Computed values

YAuAl₂ [Cmcm, No. 63] by r2SCAN → near-Fermi-level density of states (DOS, window half-width ≈ 0.2 eV) 0.293 states/eV per atom
InGa₂P₂As [I4̄m2, No. 119], at 1.5 GPa by PBEsol+D3 → theoretical band-gap energy 0.81 eV
TaS2 [R-3m], -2.4% uniaxial strain along [1-100], other dimensions held by LDA → softest optical mode frequency at q = 0 (negative if unstable) 226.7 cm⁻¹
Cd₃Zn₂Se₄Te [Cm, No. 8] by HSE06 → atomic volume 27.7 Å^3/atom
Mg₂Pt₄Ag₂B [I4/mmm, No. 139] by SCAN → near-Fermi-level density of states (DOS, window half-width ≈ 0.2 eV) 0.239 states/eV per atom
NbWAl [Imma, No. 74] by PBEsol → near-Fermi-level density of states (DOS, window half-width ≈ 0.2 eV) 0.645 states/eV per atom, modulus of rigidity (Hill average) 87.99 GPa, modulus of elasticity (Hill average) 230.7 GPa, direction-averaged ω_p 3.512 eV, (ρλ)_avg over directions 15.93 10⁻¹⁶ Ω m², Poisson's ratio (Hill) 0.311
Y₂Rh₃Si [R3̄m, No. 166] by LDA → near-Fermi-level density of states (DOS, window half-width ≈ 0.2 eV) 0.499 states/eV per atom
NbZn₂Ga [P4/mmm, No. 123] by r2SCAN → heat of formation -0.31 eV/atom
MgCd3Zn3S7 [R3m] by PET-OMat-S (machine-learned potential) → bulk modulus 58 GPa
HfPtAg [I4mm, No. 107] by HSE06 → bulk modulus 158 GPa
CaP₂N₄ [Cc, No. 9] by BEEF-vdW → heat of formation -0.78 eV/atom
Cs₄Cu₃Ag [Pmm2, No. 25], +2% biaxial strain in the (001) plane by r2SCAN → average in-plane stress (tensile positive) 0.389 GPa